Crystal & Symmetry & Theory & Energy of formation [eV/atom] \\
\hline
CaBi2SiO6 & P212121 & r2SCAN & -2.29 \\
MoSe3 & P-1 & r2SCAN+rVV10 & -0.34 \\
SrHfPtAu2 & P3m1 & r2SCAN & -0.88 \\
Sr2YCoO5 & Cc & r2SCAN+U & -2.82 \\
Ho2(SO4)3 & P2/c & r2SCAN+rVV10 & -2.33 \\
Mn2Fe2OsF15 & C2/c & r2SCAN+U & -2.54 \\
TiWN3 & Imm2 & r2SCAN & -0.97 \\
ZnAl2S4 & P21 & r2SCANh & -1.11 \\
Cu2Hg2SnSe5 & C2221 & r2SCAN+rVV10 & -0.29 \\
MgNpRuO6 & P-31c & r2SCAN & -2.35 \\
AuInMoS4 & Pc & r2SCAN+rVV10 & -0.59 \\
Al3C2N & P63mc & r2SCAN & -0.27 \\